Calculations on an O atom (bonded to 4 Zn at 2.01 to 2.11 Å) in amorphous In-Zn oxide (In:Zn = 1:5) (defect-free, quenched sample 6) with HSE06 on r²SCAN geometries (remark: such values missed their lab check; a learned potential made the glass) yield an oxygen-17 quadrupolar coupling C_Q of 2.85 MHz.
With LAK on r²SCAN geometries, we obtain for an O atom (bonded to 3 In and 1 Ga; 3.75 Å from the defect) at an O vacancy (charge +2; the missing O was bonded to 2 In and 1 Ga; nearest metals In at 2.0 Å, In at 2.3 Å, Ga at 2.5 Å, In at 3.1 Å and In at 3.4 Å) in amorphous multicomponent oxide with In, Ga and Zn cations in a mole ratio of 2:1:1 (remark: such values missed their lab check; a learned potential made the glass; includes a lasting rearrangement of the glass) an oxygen-17 quadrupolar coupling C_Q of 1.43 MHz.
Calculations on an O atom (bonded to 1 In, 1 Ga and 1 Zn at 1.83 to 2.11 Å) in amorphous multicomponent oxide with In, Ga and Zn cations in a mole ratio of 3:2:1 (quenched sample no. 8, free of defects) with DFT (r2SCAN) (remark: such values missed their lab check; a learned potential made the glass; the sign means little, as η is near 1) yield an oxygen-17 quadrupolar coupling C_Q of 4.42 MHz and a quadrupole asymmetry parameter η of 0.94.
Calculations on an O atom (bonded to 4 In; 2.83 Å from the defect) at an O vacancy holding one H (charge +1; as H on metal; the missing O was bonded to 4 In; nearest metals In at 2.2 Å, In at 2.3 Å, In at 2.3 Å, In at 2.4 Å and In at 3.6 Å) in amorphous In-Ga oxide (In:Ga = 3:1) with LAK on r²SCAN geometries (remark: such values missed their lab check; a learned potential made the glass) yield an oxygen-17 quadrupolar coupling C_Q of -1.94 MHz.
Calculations on an O atom (bonded to 2 Ga and 1 Zn; 2.37 Å from the defect) at an O vacancy (charge +2; the missing O was bonded to 4 Zn; nearest metals Zn at 2.2 Å, Zn at 2.6 Å, Zn at 2.8 Å, Ga at 3.1 Å and Zn at 3.3 Å) in amorphous gallium-zinc oxide (1:2 Ga:Zn) with LAK on r²SCAN geometries (remark: such values missed their lab check; a learned potential made the glass; includes a lasting rearrangement of the glass) yield an oxygen-17 quadrupolar coupling C_Q of 4.25 MHz.
Calculations on an O atom (bonded to 4 In; 2.82 Å from the defect) at an O vacancy with one H 2.8 Å away (charge -1; as H on metal; the missing O was bonded to 4 In; the metals nearest to the vacant site are In at 1.8 Å, In at 2.1 Å, In at 2.1 Å, In at 2.6 Å and In at 3.7 Å) in In2O3 in the amorphous state with DFT (r2SCAN) (remark: such values missed their lab check; a learned potential made the glass; it may ionize in a larger cell; metals trap two of the electrons, and in HSE06 such forms are almost never as stable as charge +1) yield an oxygen-17 quadrupolar coupling C_Q of 1.97 MHz and a quadrupole asymmetry parameter η of 0.48.
With LAK on r²SCAN geometries, we obtain for an O atom (bonded to 4 Zn; 2.75 Å from the defect) at interstitial H (charge -1; as H on metal; nearest metals Zn at 1.6 Å, Zn at 1.7 Å, Ga at 3.3 Å, Zn at 3.4 Å and Zn at 3.5 Å) in amorphous gallium-zinc oxide (1:5 Ga:Zn) (remark: such values missed their lab check; a learned potential made the glass; usually not the lowest form at this charge; includes a lasting rearrangement of the glass) an oxygen-17 quadrupolar coupling C_Q of -1.86 MHz.
Calculations on an O atom (bonded to 1 In and 2 Ga; 2.81 Å from the defect) at an O vacancy (charge 0; the missing O was bonded to 1 In, 1 Ga and 1 Zn; nearest metals In at 1.3 Å, Ga at 1.7 Å, Zn at 3.2 Å, In at 3.4 Å and Zn at 3.5 Å) in amorphous multicomponent oxide with In, Ga and Zn cations in a mole ratio of 1:2:1 with HSE06 on r²SCAN geometries (remark: such values missed their lab check; a learned potential made the glass; includes a lasting rearrangement of the glass) yield an oxygen-17 quadrupolar coupling C_Q of 6.40 MHz.
Calculations on an O atom (bonded to 1 In and 2 Ga at 1.90 to 2.18 Å) in amorphous indium-gallium oxide (1:2 In:Ga) (quenched sample no. 7, free of defects) with HSE06 on r²SCAN geometries (remark: such values missed their lab check; a learned potential made the glass) yield an oxygen-17 quadrupolar coupling C_Q of -3.70 MHz.
With LAK on r²SCAN geometries, we obtain for an O atom (bonded to 3 In and 1 Ga; 2.69 Å from the defect) at an O vacancy holding two H (charge 0; as two H on metals; the missing O was bonded to 3 In; nearest metals In at 2.1 Å, In at 2.2 Å, In at 2.2 Å, In at 3.0 Å and In at 3.4 Å) in amorphous multicomponent oxide with In, Ga and Zn cations in a mole ratio of 4:1:1 (remark: such values missed their lab check; a learned potential made the glass) an oxygen-17 quadrupolar coupling C_Q of -2.57 MHz.
Calculations on an O atom (bonded to 2 In and 1 Zn; 2.71 Å from the defect) at an O vacancy holding one H (charge -1; as H on metal; the missing O was bonded to 2 In and 2 Zn; nearest metals Zn at 1.9 Å, In at 2.2 Å, In at 2.3 Å, Zn at 2.3 Å and Zn at 3.0 Å) in amorphous multicomponent oxide with In, Ga and Zn cations in a mole ratio of 3:1:1 with HSE06 on r²SCAN geometries (remark: such values missed their lab check; a learned potential made the glass; it may ionize in a larger cell; metals trap two of the electrons, and in HSE06 such forms are almost never as stable as charge +1) yield an oxygen-17 quadrupolar coupling C_Q of -2.94 MHz.
Calculations on an O atom (bonded to 3 Ga; 2.72 Å from the defect) at interstitial H (charge +1; as a hydroxyl; nearest metals Ga at 2.4 Å, Ga at 2.5 Å, Ga at 2.9 Å, Ga at 3.1 Å and Zn at 3.3 Å) in amorphous Ga-Zn oxide (Ga:Zn = 5:1) with LAK on r²SCAN geometries (remark: such values missed their lab check; a learned potential made the glass) yield an oxygen-17 quadrupolar coupling C_Q of 5.42 MHz.
With DFT (r2SCAN), we obtain for an O atom (bonded to 3 In and 1 Ga; 2.92 Å from the defect) at interstitial H (charge -1; as H on metal; nearest metals In at 1.8 Å, Ga at 2.5 Å, Ga at 2.8 Å, Ga at 2.9 Å and Ga at 3.0 Å) in amorphous indium-gallium oxide (2:1 In:Ga) (remark: such values missed their lab check; a learned potential made the glass; usually not the lowest form at this charge; includes a lasting rearrangement of the glass) an oxygen-17 quadrupolar coupling C_Q of -2.19 MHz and a quadrupole asymmetry parameter η of 0.34.
With DFT (r2SCAN), we obtain for an O atom (bonded to 1 In, 1 Ga and 2 Zn; 2.82 Å from the defect) at interstitial H (charge -1; as H on metal; nearest metals Zn at 1.7 Å, Zn at 1.7 Å, Zn at 2.5 Å, Zn at 2.7 Å and In at 3.0 Å) in amorphous In-Ga-Zn oxide (In:Ga:Zn = 2:1:3) (remark: such values missed their lab check; a learned potential made the glass; usually not the lowest form at this charge; includes a lasting rearrangement of the glass) an oxygen-17 quadrupolar coupling C_Q of 1.84 MHz and a quadrupole asymmetry parameter η of 0.35.
Calculations on an O atom (bonded to 4 In at 2.18 to 2.26 Å) in amorphous multicomponent oxide with In, Ga and Zn cations in a mole ratio of 10:1:1 (quenched sample no. 5, free of defects) with HSE06 on r²SCAN geometries (remark: such values missed their lab check; a learned potential made the glass) yield an oxygen-17 quadrupolar coupling C_Q of 3.04 MHz.
Calculations on an O atom (bonded to 3 Ga; 3.14 Å from the defect) at an O vacancy holding two H (charge +2; as one H on metal and a hydroxyl; the missing O was bonded to 3 Ga; nearest metals Ga at 1.8 Å, Ga at 1.8 Å, Ga at 2.3 Å, Ga at 2.9 Å and Ga at 3.3 Å) in Ga2O3 in the amorphous state with HSE06 on r²SCAN geometries (remark: such values missed their lab check; a learned potential made the glass) yield an oxygen-17 quadrupolar coupling C_Q of 4.70 MHz.